DFT results

Fe$_{13}$Ge$_{3}$ (space group Pm$\bar{3}$m, cubic), +1.5% biaxial strain in the (001) plane by MACE-MPA-0 (machine-learned potential) -> energy relative to the unstrained structure 3.176 meV atom⁻¹, mean in-plane normal stress in the tension-positive convention 2.846 GPa